(CH3)2NNH2 adsorbed on Mo(110) precovered with 3.6 PF3 per nm² (1.12 nm² cell) was studied in RPBE//rev-vdW-DF2 (remark: the same calculation in rev-vdW-DF2 missed its lab check on clean surfaces), where its adsorption energy ΔE_ads (exothermic negative) equals -0.68 eV and its adsorption energy difference from the bare surface (positive if weaker) equals -0.06 eV.
Ni(dmap)2 adsorbed on Al/Ni-terminated NiAl(110) precovered with 12.2 Al per nm² (1.64 nm² cell, dmap: 1-dimethylamino-2-propoxide) was studied in rev-vdW-DF2 (remark: this method missed its lab check on clean surfaces), where its adsorption energy ΔE_ads (exothermic negative) equals -2.31 eV and its adsorption energy difference from the bare surface (positive if weaker) equals -0.28 eV.
Within RPBE//rev-vdW-DF2, Ir(EtCp)(chd) adsorbed on Ir(211) precovered with 1.6 (EtCp) per nm² (1.82 nm² cell, chd: 1,3-cyclohexadiene) (remark: the same calculation in rev-vdW-DF2 missed its lab check on clean surfaces; an adsorbate's ring lies on the surface, and has nearly left its metal) is found to have an adsorption energy ΔE_ads (exothermic negative) of 1.31 eV.
Within optB88-vdW//rev-vdW-DF2, Ru(PhEt)(chd) adsorbed on Ru(10-15) precovered with 5.9 NH per nm² (1.69 nm² cell, PhEt: ethylbenzene, chd: 1,3-cyclohexadiene) (remark: the same calculation in rev-vdW-DF2 missed its lab check on clean surfaces; a bond is so stretched that an adsorbate may be little more than its pieces; the layer rearranges into a higher form than its reference, and a lower one may exist; an adsorbate's ring lies on the surface, and has nearly left its metal; it may split as it lands; the search may have missed a lower arrangement of the layer) is found to have an adsorption energy ΔE_ads (exothermic negative) of -2.87 eV.
SiH₂Cl₂ on GaN(0001) with F:top-Ga = 3:4 (coverage 0.95 per nm², intact) was studied in RPBE-D3//r2SCAN+rVV10 (remark: not checked against measurements; the slab has an unscreened polarization field; at best metastable, as a reacted form is lower in r2SCAN+rVV10; a bond of the surface opens), where its adsorbate binding energy Eb (more negative = stronger binding) equals -1.09 eV.